Calculated properties

Within r2SCAN with a full core hole, an O atom (neighbours Zn at 1.92 Å (which has 4 O), In at 2.10 Å (5 O), In at 2.25 Å (7 O)) in amorphous In-Zn-O with In:Zn = 1:1 (pristine, quenched model 7, 1 eV broadening, energies calibrated against the measured ZnO peak) (remark: such values missed their lab check; a learned potential made the glass) is found to have an onset of the O K-edge absorption (where the cross-section reaches 0.25 Mb) of 530.81 eV, a centroid of the O K-edge absorption (over 528 to 548 eV) of 538.41 eV, a peak energy of the O K-edge absorption (1st of 4 peaks) of 532.5 eV, a peak energy of the O K-edge absorption (2nd of 4 peaks) of 536.4 eV, a peak energy of the O K-edge absorption (3rd of 4 peaks) of 541.5 eV and a peak energy of the O K-edge absorption (4th of 4 peaks) of 546.8 eV. Within LAK with a full core hole on r2SCAN geometries, the mean spectrum of 8 random O atoms in amorphous In-Ga-O with In:Ga = 1:5 (pristine, quenched model 1, 1 eV broadening, energies calibrated against the measured ZnO peak) (remark: such values missed their lab check; a learned potential made the glass) is found to have an onset of the O K-edge absorption (where the cross-section reaches 0.25 Mb) of 532.58 eV, a centroid of the O K-edge absorption (over 528 to 548 eV) of 538.91 eV, a peak energy of the O K-edge absorption (1st of 2 peaks) of 534.7 eV and a peak energy of the O K-edge absorption (2nd of 2 peaks) of 538.8 eV.